The (001) surface of W2MoSi6 (C222) (19.8 Å film) was studied in PBE, where its E_vac − EF equals 4.25 eV.
A sheet of Hf2S2SeTe (Pm) (2 layers) was studied in r2SCAN+D3(BJ), where its mean NN distance equals 2.611 Å, its z_max − z_min of the atomic positions equals 9.543 Å and its mean interlayer d-spacing equals 6.306 Å.
Pt₄InSb (C2/m) was studied in PET-OMAD-S (machine-learned potential), where its Hill-averaged shear modulus GH equals 32.29 GPa, its modulus of elasticity (Hill average) equals 90.56 GPa, its Hill-averaged Poisson ratio equals 0.402, its longitudinal sound velocity vl (polycrystalline) equals 3.662 km/s, its speed of sound (shear waves, polycrystal) equals 1.480 km/s and its θD from elastic constants equals 186.7 K.
Within PBEsol, a (110) slab of MgTe (around 12 angstroms thick, outermost tellurium swapped out for sulfur) is found to have a CBM depth below vacuum of 3.79 eV.
The (110) face of MnV (Pm3̄m) (6.0 Å thick layer) was studied in PBE (remark: doubtful: it includes the strain energy of another functional's geometry), where its surface energy γ equals 3.17 J/m^2.
Within r²SCAN, the (100) surface of Tl2AlInSe4 (I-42m) (12.0 Å film) is found to have an ionization energy of 6.09 eV.
Within rev-vdW-DF2, an I dopant on a Se site (I_Se) (site 2 of 3) in Pt₂Se₃Te (P3m1) (x_I = 8.33%) is found to have an average DOS within approximately ±0.4 eV of the Fermi level of 0.401 states/eV per atom.
Within PBEsol, the (111) surface of Fe3Ge (Pm-3m) (4.2 Å film) is found to have an E_vac − EF of 4.82 eV.